Computed values

Mn(SeO4)2 in C2/m, calculated at 300 K by r2SCAN+rVV10 -> median speed of heat-carrying phonons along the highest-κ direction 3.1 km s⁻¹, median lifetime of heat-carrying phonons along the direction of highest thermal conductivity 1.9 ps
Y2Co(SO4)2(TeO3)2 in P-1, at 300 K by r2SCAN+U -> median speed of the phonons responsible for heat conduction along the hardest heat-flow direction 1.2 km s⁻¹, median phonon lifetime (heat-carrying modes, minimum-κ direction) 4.7 ps
tetragonal yttrium dicarbide, calculated at 300 K by r²SCAN -> median speed of the phonons responsible for heat conduction along the hardest heat-flow direction 2.2 km s⁻¹, median phonon lifetime (heat-carrying modes, minimum-κ direction) 23 ps
YCu3(OH)6Cl3 in P-3m1, calculated at 300 K by r²SCAN -> median speed of heat-carrying phonons along the highest-κ direction 2.3 km s⁻¹, median lifetime of heat-carrying phonons along the direction of highest thermal conductivity 3.6 ps
V2O5 in Cc, at 300 K by r²SCAN -> median speed of heat-carrying phonons along the highest-κ direction 2.7 km s⁻¹
moganite-type aluminium phosphate in P2/c, calculated at 300 K by r²SCAN -> median speed of the phonons responsible for heat conduction along the hardest heat-flow direction 2.0 km s⁻¹, median phonon lifetime (heat-carrying modes, minimum-κ direction) 14 ps
TiSnO4 in I4_1md, calculated at 300 K by r²SCAN -> median group velocity v_g of the heat carriers 3.7 km s⁻¹
RbPbPS4 in P2_12_12_1, calculated at 300 K by r2SCAN+rVV10 -> median speed of heat-carrying phonons along the highest-κ direction 1.2 km s⁻¹
Na2Ni(SeO4)2·2H2O in P-1, calculated at 300 K by r2SCAN+U -> median speed of the phonons responsible for heat conduction along the hardest heat-flow direction 1.7 km s⁻¹, median phonon lifetime (heat-carrying modes, minimum-κ direction) 4.6 ps
c-zirconium(IV) nitride, calculated at 300 K by r²SCAN -> median group velocity v_g of the heat carriers 3.0 km s⁻¹
huntite (CaMg3(CO3)4), calculated at 300 K by r²SCAN -> median group velocity v_g of the heat carriers 3.3 km s⁻¹
KBe2B3O7 in C2/c, calculated at 300 K by r²SCAN -> median speed of the phonons responsible for heat conduction along the hardest heat-flow direction 2.1 km s⁻¹, median phonon lifetime (heat-carrying modes, minimum-κ direction) 7.4 ps